First-principles data

- α-quartz SiO2 [#154], sulfur–tin defect pair (S_O–Sn_Si), total magnetic moment 0 μB for q = +2 and 1 μB for q = +1, metastable configuration at q = +1: DFT (r2SCAN) (remark: it has rearranged away from the named sites; one charge is never the lowest (negative U)) mass-weighted displacement ΔQ between the charge states (+2/+1) 7.90 amu^½ Å, largest displacement of an atom between the charge states (+2/+1) 0.73 Å
- amorphous HfO2 with 6.7 F per nm², ligand transfer F* + SiCl(CH3)3 → Cl* + SiF(CH3)3, which hands Cl to a top Hf atom (originally bonded to 5 F and 1 O), 1.19 nm² cell: r2SCAN+rVV10 (remark: this method missed its lab check on barriers; a more strongly bound state lies off this path; one patch of a glass that a learned potential made; the barrier may be largely the molecule's release from another site; the surface is metastable, as it has a lower form) overall barrier (largest rise from any state to a later one, desorption included) 1.01 eV